Q: What does HSE06 hybrid DFT give for As substituting for Si at the Σ5 (210)[001] symmetric tilt grain boundary in diamond-cubic Si (q = +1, 1 solute atom per 0.99 nm²) (remark: not checked against measurements; no finite-size charge correction)?
A: The segregation energy at the most stable site, relative to a substitutional site in bulk Si (negative = favorable segregation) is -0.13 eV.